DFT results

We ran r²SCAN on ordered Au7In0.5Al0.5 (#38) and found that its ρ × λ (worst axis) is 13.5 ×10⁻¹⁶ Ω m². We ran r2SCAN+U on KNiFe(PO4)2 (P21/c) and found that its magnetisation μ_0M is 0.21 T. When MgMnGa2 (#123) is calculated with r²SCAN, the Mn–Ga nearest-neighbor distance is 2.71 Å and the shortest Mg–Mg distance is 2.88 Å. We ran r²SCAN on Ti3TaIn2C2 (#156) and found that its shear modulus μ is 109 GPa, its E is 263 GPa, its Poisson's ratio (μ) is 0.21, its ρ_calc is 7.96 g/cm3, its bulk modulus −V(∂P/∂V) is 151 GPa and its elastic anisotropy (universal index) is 0.04. When Ce3ThU2N6 (#12) is calculated with r²SCAN, the E_f is -1.65 eV atom⁻¹. We ran r2SCAN+rVV10 on P15H (#2) and found that its m_h* at 16° from [1−10] is 0.37 m_0, its hole eff. mass (9° from ab-plane normal) is 1.7 m_0 and its m_h* at 9° from [110] is 2.6 m_0. We ran r²SCAN on RuRhPt2 (#160) and found that its calculated band gap E_g is 0.00 eV. When Na2LiB5P2O14 (P21/m) is calculated with r²SCAN, the energy above the ground-state hull is 0.0 meV/atom, the cohesive energy per atom is 5.92 eV atom⁻¹ and the ρ_calc is 2.30 g/cm3. In experiments on Na2LiB5P2O14 (monoclinic), the density is 2.309 g/cm³ (single crystal, from X-ray cell). When FeMoO4F (#15) is calculated with r2SCAN+U, the largest sphere-integrated spin magnetic moment is 4.03 Bohr magnetons and the energy of the lowest competing magnetic order relative to the lowest altermagnetic order is -1.1 meV per magnetic atom. When YPt3O6 (#65) is calculated with r²SCAN, the E_f is -1.38 eV atom⁻¹. We ran r²SCAN on Sc2PdPtGa4 (#38) and found that its volume per atom is 16.8 Å³ per atom. We ran r²SCAN on Sc2Cu3Au (#99) and found that its incompressibility is 117 GPa. We ran r²SCAN on NiPdPtCu (#99) and found that its electron occupation of the 3d subshell per copper atom is 9.7 and its DOS-weighted average of E − E_F over occupied Cu 3d states is -2.37 eV. When ZrRuAl (Pnma) is calculated with r²SCAN, the volume per atom is 17.1 Å³ per atom. We ran r²SCAN on Sr2IrPdGa4 (Amm2) and found that its real part of the dielectric function at 633 nm is -8.8 and its ε_2 at 633 nm is 12. We ran r²SCAN on Hf3Al4C6 (#166) and found that its average Bader volume of Hf is 11.2 Å^3, its average Bader volume of Al is 4.3 Å^3 and its average Bader volume of C is 17.4 Å^3.